Relaxed structures from a DFT study of Pd on Ge's site in Ge4Se3S (P-1)

They can include metastable forms and reference structures, such as a clean host or a free molecule. Learned potentials proposed many of the starting structures, and made any amorphous part.

A periodic cell (Ge31PdS8Se24), relaxed in HSE06 with forces of up to 0.11 eV/Å left:
64
Lattice="-11.7588 0.0165 -0.0215 3.5389 -2.9523 -10.8487 -3.7098 -11.5476 0.0072" pbc="T T T"
Ge -6.954 -7.608 -9.558
Ge -11.677 -13.408 -9.499
Ge -5.798 -13.407 -9.468
Ge -9.301 -10.516 -9.451
Ge -3.44 -10.521 -9.481
Ge -1.073 -7.646 -9.512
Ge -4.487 -4.786 -9.405
Ge 1.385 -4.801 -9.367
Se -8.297 -13.791 -9.183
Se -5.946 -10.882 -9.221
Se -0.052 -10.894 -9.195
Se -9.449 -7.983 -9.225
Se -3.57 -8.006 -9.206
Se -7.022 -5.086 -9.239
Se -1.138 -5.122 -9.191
Se -2.396 -13.814 -9.019
S -8.847 -10.882 -7.083
S -2.982 -10.875 -7.093
S -4.042 -5.126 -7.055
Se -0.647 -7.99 -7.008
Se -6.536 -7.947 -7.048
S -9.943 -5.136 -7.045
Se -7.571 -2.164 -7.033
Se -1.683 -2.186 -6.928
Ge -8.794 -13.287 -6.72
Ge -2.981 -13.186 -6.659
Ge -12.324 -10.501 -6.73
Ge -6.468 -10.481 -6.729
Ge -9.879 -7.555 -6.712
Ge -4.022 -7.532 -6.709
Ge -1.651 -4.767 -6.7
Ge -7.555 -4.706 -6.713
Pd -10.192 -1.584 -4.303
Ge -10.098 -9.842 -4.166
Ge -11.316 -4.089 -4.166
Ge -7.183 -12.601 -4.051
Ge -4.371 -9.609 -4.067
Ge -7.906 -6.916 -4.14
Ge -2.031 -6.898 -4.124
Ge -5.543 -3.927 -4.093
S -8.958 -3.658 -4.013
Se -9.921 -12.344 -3.899
Se -4.285 -12.11 -3.778
S -7.762 -9.311 -3.786
S -2.004 -9.283 -3.812
Se -11.281 -6.632 -3.843
Se -5.409 -6.471 -3.825
S -3.198 -3.446 -3.775
Se -9.441 -0.8 -2.083
Se -10.742 -9.468 -1.693
Se -8.379 -6.425 -1.667
Se -11.883 -3.596 -1.683
Ge -13.263 -9.841 -1.558
Se -4.875 -9.292 -1.575
Se -2.498 -6.399 -1.642
Ge -8.597 -3.858 -1.624
Se -6.048 -3.578 -1.628
Se -3.484 -0.625 -1.521
Ge -7.391 -9.635 -1.416
Ge -10.849 -6.925 -1.361
Ge -2.647 -3.863 -1.433
Ge -6.037 -1.034 -1.408
Ge -4.986 -6.771 -1.326
Ge -0.09 -1.089 -1.29

A periodic cell (Ge31PdS8Se24, charge -1, net moment 1 μB), relaxed in HSE06:
64
Lattice="-11.7588 0.0165 -0.0215 3.5389 -2.9523 -10.8487 -3.7098 -11.5476 0.0072" pbc="T T T"
Ge -6.965 -7.611 -9.566
Ge -11.687 -13.413 -9.534
Ge -5.814 -13.416 -9.485
Ge -9.306 -10.524 -9.456
Ge -3.439 -10.518 -9.484
Ge -1.08 -7.635 -9.523
Ge -4.509 -4.776 -9.444
Ge 1.382 -4.801 -9.404
Se -8.315 -13.789 -9.197
Se -5.944 -10.889 -9.219
Se -0.054 -10.894 -9.197
Se -9.455 -7.993 -9.222
Se -3.575 -8 -9.218
Se -7.038 -5.094 -9.226
Se -1.146 -5.115 -9.201
Se -2.413 -13.814 -9.129
S -8.845 -10.891 -7.086
S -2.989 -10.875 -7.117
Se -6.538 -7.958 -7.055
S -9.952 -5.127 -7.063
S -4.05 -5.126 -7.08
Se -7.577 -2.175 -7.056
Se -0.658 -7.989 -7.016
Se -1.676 -2.19 -6.967
Ge -8.796 -13.295 -6.712
Ge -2.925 -13.223 -6.691
Ge -12.348 -10.504 -6.73
Ge -6.468 -10.491 -6.728
Ge -9.893 -7.541 -6.707
Ge -4.024 -7.527 -6.716
Ge -1.66 -4.754 -6.707
Ge -7.571 -4.704 -6.701
Pd -10.193 -1.606 -4.315
Ge -11.296 -4.036 -4.17
Ge -7.109 -12.606 -4.074
Ge -10.136 -9.848 -4.145
Ge -4.372 -9.657 -4.062
Ge -7.923 -6.921 -4.118
Ge -2.018 -6.945 -4.122
Ge -5.55 -3.908 -4.095
S -8.944 -3.72 -3.973
Se -10.013 -12.33 -3.907
S -7.78 -9.322 -3.78
S -1.999 -9.319 -3.773
Se -11.281 -6.63 -3.842
Se -5.42 -6.458 -3.839
S -3.191 -3.466 -3.787
Se -4.368 -12.146 -3.728
Se -9.45 -0.739 -1.959
Se -10.724 -9.463 -1.664
Se -2.509 -6.398 -1.652
Se -11.883 -3.586 -1.678
Se -4.872 -9.291 -1.583
Se -8.379 -6.463 -1.643
Ge -8.6 -3.889 -1.617
Se -6.055 -3.569 -1.632
Se -3.522 -0.645 -1.562
Ge -13.251 -9.824 -1.477
Ge -7.389 -9.658 -1.415
Ge -10.856 -6.934 -1.367
Ge -2.643 -3.863 -1.447
Ge -6.083 -1.014 -1.439
Ge -4.995 -6.769 -1.343
Ge -0.092 -1.07 -1.261

A periodic cell (Ge31PdS8Se24, charge -2), relaxed in HSE06:
64
Lattice="-11.7588 0.0165 -0.0215 3.5389 -2.9523 -10.8487 -3.7098 -11.5476 0.0072" pbc="T T T"
Ge -5.828 -13.475 -9.452
Ge -11.801 -13.361 -9.545
Ge -6.971 -7.682 -9.524
Ge -9.375 -10.598 -9.398
Ge -1.04 -7.638 -9.414
Ge -4.503 -4.827 -9.431
Ge 1.36 -4.71 -9.418
Se -8.372 -13.84 -9.25
Ge -3.392 -10.582 -9.349
Se -5.926 -10.928 -9.216
Se -9.462 -8.06 -9.193
Se -3.549 -8.031 -9.195
Se -7.033 -5.151 -9.249
Se -1.156 -5.088 -9.215
Se -2.468 -13.771 -8.995
Se -0.085 -10.924 -8.929
S -8.786 -10.973 -7.068
S -4.082 -5.161 -7.07
S -9.933 -5.15 -7.078
Se -7.524 -2.303 -7.074
S -3.077 -10.838 -6.965
Se -6.52 -8.007 -7.03
Se -1.826 -2.203 -6.971
Se -0.685 -7.916 -6.935
Ge -4.966 -1.832 -6.751
Ge -6.419 -10.56 -6.741
Ge -4.007 -7.557 -6.72
Ge -9.954 -7.548 -6.694
Ge -7.559 -4.833 -6.735
Ge -1.694 -4.72 -6.724
Ge -2.855 -13.199 -6.362
Ge -12.488 -10.625 -6.349
Pd -12.452 -12.831 -5.128
Ge -10.099 -9.826 -4.151
Ge -11.187 -4.023 -4.195
Ge -7 -12.583 -4.064
Ge -4.434 -9.651 -4.072
Ge -7.942 -6.897 -4.062
Ge -2.069 -6.85 -4.116
Ge -5.506 -3.885 -4.076
Se -9.989 -12.295 -3.87
Se -4.432 -12.176 -3.861
S -8.872 -3.794 -3.9
S -2.044 -9.229 -3.801
Se -11.304 -6.549 -3.835
Se -5.431 -6.439 -3.799
S -3.14 -3.462 -3.764
S -7.759 -9.322 -3.735
Se -9.4 -0.697 -2.455
Se -10.745 -9.426 -1.702
Se -11.832 -3.541 -1.745
Ge -13.247 -9.922 -1.565
Se -4.868 -9.291 -1.566
Se -8.364 -6.48 -1.579
Se -2.5 -6.372 -1.62
Ge -8.577 -3.887 -1.571
Se -6.024 -3.566 -1.623
Se -3.537 -0.639 -1.56
Ge 0.043 -1.019 -1.504
Ge -7.383 -9.655 -1.361
Ge -2.598 -3.825 -1.433
Ge -6.1 -1.011 -1.403
Ge -10.853 -6.909 -1.347
Ge -4.988 -6.762 -1.312

A periodic cell (Ge31PdS8Se24, net moment 2 μB), relaxed in HSE06:
64
Lattice="-11.7588 0.0165 -0.0215 3.5389 -2.9523 -10.8487 -3.7098 -11.5476 0.0072" pbc="T T T"
Ge -11.777 -13.395 -9.516
Ge -5.809 -13.44 -9.465
Ge -3.466 -10.542 -9.456
Ge -1.063 -7.714 -9.451
Ge -6.96 -7.644 -9.546
Ge -9.352 -10.587 -9.413
Ge -4.47 -4.807 -9.409
Ge 1.384 -4.788 -9.395
Se -8.311 -13.824 -9.166
Se -5.973 -10.911 -9.208
Se -9.46 -8.051 -9.209
Se -3.577 -8.017 -9.203
Se -1.12 -5.179 -9.16
Se -7 -5.117 -9.216
Se -2.451 -13.814 -8.989
Se -0.1 -10.937 -8.982
S -8.845 -10.914 -7.066
S -9.926 -5.204 -7.07
S -3.106 -10.848 -7.049
Se -6.535 -7.983 -7.044
S -4.037 -5.144 -7.05
Se -7.542 -2.299 -7.036
Se -0.659 -8.084 -6.916
Se -1.682 -2.218 -6.94
Ge -8.736 -13.316 -6.671
Ge -6.474 -10.515 -6.721
Ge -9.874 -7.611 -6.7
Ge -4.017 -7.547 -6.708
Ge -7.544 -4.855 -6.703
Ge -1.646 -4.775 -6.679
Ge -2.926 -13.187 -6.525
Ge -0.785 -10.603 -6.532
Pd -12.464 -12.861 -4.943
Ge -10.183 -9.763 -4.162
Ge -11.232 -3.98 -4.204
Ge -6.94 -12.629 -4.056
Ge -4.452 -9.654 -4.067
Ge -7.93 -6.91 -4.11
Ge -2.079 -6.858 -4.117
Ge -5.464 -3.921 -4.091
Se -10.078 -12.281 -3.97
S -8.883 -3.658 -3.981
Se -4.424 -12.199 -3.872
Se -11.301 -6.504 -3.864
S -7.829 -9.323 -3.777
S -2.057 -9.243 -3.819
Se -5.417 -6.473 -3.818
S -3.099 -3.495 -3.761
Se -9.415 -0.689 -2.38
Se -10.777 -9.394 -1.702
Se -11.821 -3.565 -1.735
Ge -13.279 -9.868 -1.579
Se -4.915 -9.324 -1.572
Se -8.387 -6.401 -1.646
Se -2.494 -6.409 -1.622
Ge -8.564 -3.824 -1.599
Se -6.018 -3.554 -1.647
Se -3.625 -0.638 -1.591
Ge -6.171 -1.017 -1.455
Ge 0.012 -1.046 -1.499
Ge -7.444 -9.653 -1.403
Ge -10.871 -6.857 -1.378
Ge -2.59 -3.866 -1.42
Ge -4.993 -6.787 -1.329

A periodic cell (Ge31PdS8Se24, charge +2), relaxed in DD-RSH-CAM:
64
Lattice="-11.7588 0.0165 -0.0215 3.5389 -2.9523 -10.8487 -3.7098 -11.5476 0.0072" pbc="T T T"
Ge -6.973 -7.613 -9.557
Ge -11.789 -13.409 -9.473
Ge -5.829 -13.416 -9.499
Ge -3.452 -10.534 -9.451
Ge -1.074 -7.705 -9.491
Ge -9.355 -10.594 -9.438
Ge -4.475 -4.796 -9.392
Ge 1.388 -4.806 -9.375
Se -5.963 -10.902 -9.177
Se -9.469 -8.054 -9.183
Se -3.58 -8.015 -9.188
Se -8.322 -13.81 -9.122
Se -1.112 -5.189 -9.134
Se -7.007 -5.089 -9.14
Se -0.104 -10.947 -8.986
Se -2.437 -13.843 -8.94
S -8.857 -10.92 -7.076
S -9.949 -5.237 -7.056
S -3.065 -10.83 -7.038
Se -0.671 -8.07 -6.964
Se -6.543 -7.987 -7.046
S -4.031 -5.144 -7.039
Se -7.566 -2.275 -6.96
Se -1.668 -2.206 -6.987
Ge -6.511 -10.508 -6.691
Ge -9.896 -7.635 -6.684
Ge -4.029 -7.543 -6.68
Ge -8.729 -13.305 -6.612
Ge -7.574 -4.86 -6.623
Ge -1.647 -4.751 -6.645
Ge -2.934 -13.157 -6.471
Ge -0.741 -10.575 -6.523
Pd -8.687 -1.393 -4.888
Ge -10.217 -9.716 -4.182
Ge -11.24 -4 -4.217
Ge -4.488 -9.643 -4.113
Ge -7.942 -6.887 -4.131
Ge -2.089 -6.838 -4.148
Ge -5.466 -3.925 -4.107
Ge -6.992 -12.622 -4.025
Se -10.045 -12.245 -3.995
S -8.879 -3.713 -3.972
Se -4.458 -12.234 -3.95
S -2.09 -9.24 -3.883
Se -11.307 -6.513 -3.853
S -7.873 -9.305 -3.805
Se -5.414 -6.476 -3.829
S -3.101 -3.465 -3.765
Se -9.348 -0.745 -2.527
Ge -13.302 -9.902 -1.684
Se -10.814 -9.38 -1.712
Se -11.82 -3.575 -1.729
Se -6.002 -3.552 -1.653
Se -4.933 -9.347 -1.589
Se -8.398 -6.415 -1.648
Se -2.508 -6.414 -1.634
Ge -8.551 -3.833 -1.576
Ge 0.06 -1.064 -1.611
Se -3.58 -0.623 -1.557
Ge -6.139 -1.01 -1.454
Ge -7.466 -9.632 -1.429
Ge -2.6 -3.868 -1.414
Ge -10.894 -6.833 -1.347
Ge -5.007 -6.805 -1.331

A periodic cell (Ge31PdS8Se24, charge +1, net moment 1 μB), relaxed in DD-RSH-CAM:
64
Lattice="-11.7588 0.0165 -0.0215 3.5389 -2.9523 -10.8487 -3.7098 -11.5476 0.0072" pbc="T T T"
Ge -11.793 -13.392 -9.498
Ge -5.838 -13.427 -9.471
Ge -3.479 -10.536 -9.463
Ge -1.075 -7.706 -9.481
Ge -6.963 -7.621 -9.538
Ge -9.343 -10.588 -9.417
Ge -4.465 -4.801 -9.373
Ge 1.389 -4.795 -9.392
Se -5.99 -10.899 -9.197
Se -9.464 -8.049 -9.22
Se -3.592 -8.01 -9.194
Se -1.122 -5.17 -9.171
Se -6.993 -5.094 -9.167
Se -8.336 -13.819 -9.138
Se -2.46 -13.815 -8.988
Se -0.106 -10.928 -9.013
S -8.862 -10.902 -7.06
S -9.938 -5.219 -7.064
S -3.101 -10.856 -7.044
Se -6.55 -7.968 -7.033
S -4.03 -5.145 -7.023
Se -7.57 -2.268 -6.994
Se -0.672 -8.069 -6.937
Se -1.687 -2.208 -6.946
Ge -6.492 -10.5 -6.701
Ge -9.884 -7.628 -6.699
Ge -4.022 -7.547 -6.688
Ge -1.634 -4.77 -6.679
Ge -8.74 -13.298 -6.626
Ge -0.776 -10.573 -6.558
Ge -7.569 -4.852 -6.646
Ge -2.948 -13.187 -6.523
Pd -8.703 -1.359 -4.893
Ge -10.203 -9.759 -4.185
Ge -11.223 -3.987 -4.223
Ge -4.482 -9.632 -4.091
Ge -7.938 -6.904 -4.128
Ge -2.083 -6.83 -4.134
Ge -5.462 -3.932 -4.094
Se -10.059 -12.305 -3.984
S -8.86 -3.688 -3.975
Ge -3.257 -1.09 -4.037
Se -4.442 -12.206 -3.925
S -2.075 -9.231 -3.865
Se -11.293 -6.503 -3.866
S -7.859 -9.326 -3.788
Se -5.415 -6.487 -3.82
S -3.094 -3.497 -3.763
Se -9.372 -0.709 -2.479
Ge -13.291 -9.875 -1.655
Se -10.804 -9.382 -1.707
Se -11.809 -3.561 -1.738
Se -4.927 -9.343 -1.575
Se -8.392 -6.418 -1.641
Se -2.496 -6.424 -1.625
Ge -8.547 -3.844 -1.575
Se -5.998 -3.568 -1.627
Ge 0.046 -1.048 -1.584
Se -3.606 -0.646 -1.555
Ge -7.461 -9.652 -1.408
Ge -10.888 -6.835 -1.362
Ge -2.592 -3.873 -1.41
Ge -6.156 -1.037 -1.437
Ge -5.004 -6.8 -1.318

A periodic cell (Ge31PdS8Se24), relaxed in DD-RSH-CAM with forces of up to 0.10 eV/Å left:
64
Lattice="-11.7588 0.0165 -0.0215 3.5389 -2.9523 -10.8487 -3.7098 -11.5476 0.0072" pbc="T T T"
Ge -6.956 -7.608 -9.57
Ge -11.676 -13.413 -9.514
Ge -5.804 -13.409 -9.478
Ge -9.299 -10.519 -9.455
Ge -3.438 -10.521 -9.487
Ge -1.076 -7.648 -9.524
Ge -4.486 -4.789 -9.407
Ge 1.386 -4.806 -9.375
Se -8.306 -13.79 -9.181
Se -5.949 -10.88 -9.223
Se -0.054 -10.895 -9.2
Se -9.453 -7.983 -9.224
Se -3.576 -8.004 -9.206
Se -7.026 -5.084 -9.24
Se -1.142 -5.123 -9.192
Se -2.398 -13.815 -9.036
S -8.849 -10.879 -7.079
S -2.982 -10.874 -7.093
Se -0.65 -7.987 -7.008
Se -6.54 -7.944 -7.05
S -9.946 -5.132 -7.043
S -4.042 -5.123 -7.049
Se -7.579 -2.158 -7.036
Se -1.688 -2.182 -6.928
Ge -8.798 -13.284 -6.709
Ge -2.979 -13.188 -6.661
Ge -12.322 -10.5 -6.724
Ge -6.468 -10.481 -6.719
Ge -9.879 -7.551 -6.7
Ge -4.024 -7.529 -6.699
Ge -1.651 -4.765 -6.69
Ge -7.558 -4.703 -6.702
Pd -10.187 -1.579 -4.293
Ge -10.101 -9.844 -4.176
Ge -7.906 -6.917 -4.15
Ge -11.305 -4.098 -4.175
Ge -7.181 -12.601 -4.059
Ge -4.375 -9.612 -4.076
Ge -2.033 -6.903 -4.137
Ge -5.541 -3.925 -4.1
S -8.949 -3.661 -4.014
Se -9.931 -12.352 -3.899
Se -4.292 -12.115 -3.779
S -7.764 -9.313 -3.79
S -2.006 -9.289 -3.813
Se -11.279 -6.638 -3.841
Se -5.405 -6.472 -3.825
S -3.194 -3.447 -3.781
Se -9.434 -0.794 -2.07
Se -10.739 -9.468 -1.691
Se -8.372 -6.428 -1.665
Se -11.875 -3.598 -1.685
Se -4.874 -9.294 -1.572
Se -2.493 -6.398 -1.645
Ge -8.595 -3.858 -1.621
Se -6.042 -3.581 -1.624
Ge -13.264 -9.834 -1.547
Se -3.482 -0.624 -1.519
Ge -7.394 -9.631 -1.411
Ge -2.644 -3.858 -1.432
Ge -6.036 -1.034 -1.398
Ge -10.844 -6.925 -1.346
Ge -4.983 -6.771 -1.315
Ge -0.086 -1.088 -1.28

A periodic cell (Ge31PdS8Se24, charge -1, net moment 1 μB), relaxed in DD-RSH-CAM:
64
Lattice="-11.7588 0.0165 -0.0215 3.5389 -2.9523 -10.8487 -3.7098 -11.5476 0.0072" pbc="T T T"
Ge -6.966 -7.61 -9.579
Ge -11.688 -13.415 -9.548
Ge -5.822 -13.416 -9.501
Ge -9.304 -10.526 -9.46
Ge -3.44 -10.517 -9.493
Ge -1.082 -7.636 -9.534
Ge -4.509 -4.778 -9.449
Ge 1.383 -4.807 -9.41
Se -8.325 -13.789 -9.194
Se -5.948 -10.887 -9.222
Se -0.055 -10.894 -9.202
Se -9.458 -7.992 -9.224
Se -3.579 -7.998 -9.218
Se -7.043 -5.092 -9.227
Se -1.149 -5.114 -9.203
Se -2.419 -13.814 -9.141
S -8.847 -10.889 -7.082
S -2.991 -10.878 -7.12
Se -6.543 -7.956 -7.057
S -9.953 -5.128 -7.06
S -4.05 -5.124 -7.075
Se -7.582 -2.169 -7.059
Se -0.664 -7.988 -7.016
Se -1.678 -2.186 -6.974
Ge -8.799 -13.291 -6.699
Ge -2.928 -13.227 -6.707
Ge -12.348 -10.504 -6.725
Ge -6.469 -10.492 -6.718
Ge -9.894 -7.54 -6.696
Ge -4.026 -7.524 -6.705
Ge -1.659 -4.754 -6.697
Ge -7.571 -4.701 -6.691
Pd -10.176 -1.59 -4.308
Ge -10.139 -9.852 -4.157
Ge -11.278 -4.052 -4.178
Ge -7.112 -12.604 -4.083
Ge -4.379 -9.657 -4.068
Ge -7.92 -6.923 -4.128
Ge -2.02 -6.948 -4.134
Ge -5.551 -3.904 -4.102
S -8.93 -3.731 -3.972
Se -10.024 -12.338 -3.907
S -7.783 -9.326 -3.784
S -2.002 -9.323 -3.775
Se -11.274 -6.628 -3.84
Se -5.414 -6.457 -3.839
S -3.19 -3.467 -3.793
Se -4.381 -12.145 -3.723
Se -9.444 -0.736 -1.931
Se -10.718 -9.463 -1.664
Se -2.507 -6.395 -1.656
Se -11.871 -3.588 -1.681
Se -4.869 -9.289 -1.577
Se -8.373 -6.47 -1.639
Ge -8.594 -3.892 -1.613
Se -6.047 -3.571 -1.625
Se -3.523 -0.646 -1.561
Ge -13.25 -9.817 -1.466
Ge -7.39 -9.656 -1.411
Ge -2.639 -3.857 -1.449
Ge -6.083 -1.015 -1.428
Ge -10.852 -6.934 -1.35
Ge -4.995 -6.767 -1.331
Ge -0.091 -1.069 -1.25

A periodic cell (Ge31PdS8Se24, charge -2), relaxed in DD-RSH-CAM with forces of up to 0.14 eV/Å left:
64
Lattice="-11.7588 0.0165 -0.0215 3.5389 -2.9523 -10.8487 -3.7098 -11.5476 0.0072" pbc="T T T"
Ge -11.795 -13.371 -9.575
Ge -5.818 -13.471 -9.467
Ge -6.976 -7.677 -9.548
Ge -9.365 -10.587 -9.402
Ge -3.42 -10.557 -9.4
Ge -1.061 -7.649 -9.443
Ge -4.497 -4.833 -9.437
Ge 1.358 -4.729 -9.429
Se -7.038 -5.151 -9.254
Se -8.352 -13.841 -9.241
Se -5.945 -10.924 -9.227
Se -9.472 -8.052 -9.186
Se -3.573 -8.009 -9.203
Se -1.165 -5.104 -9.193
Se -2.475 -13.777 -9.025
Se -0.093 -10.915 -8.974
S -8.797 -10.961 -7.059
S -9.936 -5.151 -7.076
S -4.068 -5.142 -7.062
Se -7.512 -2.297 -7.094
S -3.105 -10.819 -7.013
Se -6.522 -8.005 -7.04
Se -1.778 -2.188 -6.963
Se -0.69 -7.946 -6.938
Ge -6.424 -10.559 -6.733
Ge -9.933 -7.545 -6.669
Ge -4.013 -7.545 -6.706
Ge -7.552 -4.816 -6.727
Ge -1.682 -4.72 -6.691
Ge -4.985 -1.827 -6.735
Ge -2.874 -13.185 -6.411
Ge -12.507 -10.584 -6.432
Pd -12.478 -12.766 -5.166
Ge -10.101 -9.846 -4.15
Ge -11.165 -4.023 -4.192
Ge -7.002 -12.585 -4.068
Ge -4.424 -9.667 -4.078
Ge -7.946 -6.902 -4.065
Ge -2.066 -6.871 -4.121
Ge -5.51 -3.882 -4.075
Se -10.025 -12.318 -3.874
S -8.854 -3.793 -3.897
Se -4.431 -12.193 -3.838
S -2.041 -9.243 -3.781
Se -11.297 -6.557 -3.826
Se -5.428 -6.451 -3.807
S -3.139 -3.467 -3.768
S -7.758 -9.334 -3.731
Se -9.412 -0.69 -2.347
Se -10.725 -9.437 -1.688
Se -11.821 -3.554 -1.729
Se -4.856 -9.29 -1.561
Se -8.352 -6.502 -1.568
Se -2.492 -6.369 -1.624
Ge -8.568 -3.901 -1.569
Se -6.011 -3.569 -1.61
Se -3.527 -0.651 -1.55
Ge -13.242 -9.901 -1.511
Ge -7.375 -9.666 -1.351
Ge -2.596 -3.822 -1.43
Ge -6.095 -1.008 -1.399
Ge 0.023 -1.026 -1.449
Ge -10.846 -6.922 -1.327
Ge -4.985 -6.757 -1.313

A periodic cell (Ge31PdS8Se24, net moment 2 μB), relaxed in DD-RSH-CAM:
64
Lattice="-11.7588 0.0165 -0.0215 3.5389 -2.9523 -10.8487 -3.7098 -11.5476 0.0072" pbc="T T T"
Ge -6.963 -7.644 -9.561
Ge -11.781 -13.401 -9.535
Ge -5.819 -13.439 -9.479
Ge -3.477 -10.532 -9.476
Ge -1.067 -7.713 -9.468
Ge -9.346 -10.582 -9.415
Ge -4.468 -4.803 -9.4
Ge 1.385 -4.798 -9.397
Se -8.319 -13.818 -9.164
Se -5.983 -10.909 -9.215
Se -9.464 -8.045 -9.212
Se -3.584 -8.005 -9.202
Se -1.123 -5.178 -9.159
Se -7.003 -5.117 -9.215
Se -2.46 -13.818 -9.01
Se -0.104 -10.934 -9.004
S -8.849 -10.914 -7.059
S -3.115 -10.849 -7.064
S -9.924 -5.215 -7.066
Se -6.542 -7.973 -7.047
S -4.033 -5.145 -7.035
Se -7.533 -2.291 -7.049
Se -0.666 -8.087 -6.921
Se -1.683 -2.209 -6.945
Ge -8.734 -13.315 -6.65
Ge -6.477 -10.511 -6.713
Ge -9.87 -7.621 -6.687
Ge -4.02 -7.547 -6.691
Ge -7.542 -4.848 -6.692
Ge -1.643 -4.77 -6.668
Ge -0.788 -10.592 -6.556
Ge -2.942 -13.191 -6.545
Pd -8.745 -1.322 -4.925
Ge -10.184 -9.769 -4.165
Ge -11.233 -3.981 -4.211
Ge -6.94 -12.625 -4.072
Ge -4.453 -9.658 -4.074
Ge -7.923 -6.908 -4.123
Ge -2.071 -6.86 -4.125
Ge -5.47 -3.915 -4.098
Se -10.082 -12.288 -3.972
S -8.885 -3.665 -3.979
Se -4.424 -12.208 -3.862
Se -11.286 -6.508 -3.863
S -7.828 -9.319 -3.781
S -2.06 -9.246 -3.811
Se -5.403 -6.473 -3.825
S -3.102 -3.496 -3.765
Se -9.416 -0.688 -2.34
Se -10.766 -9.396 -1.693
Se -11.805 -3.562 -1.727
Ge -13.276 -9.86 -1.559
Se -4.91 -9.329 -1.567
Se -8.387 -6.417 -1.647
Se -2.5 -6.409 -1.624
Ge -8.556 -3.832 -1.598
Se -6.007 -3.557 -1.636
Se -3.609 -0.644 -1.589
Ge -6.16 -1.016 -1.452
Ge 0.005 -1.04 -1.475
Ge -7.442 -9.657 -1.403
Ge -10.874 -6.857 -1.363
Ge -2.582 -3.864 -1.42
Ge -5 -6.789 -1.325
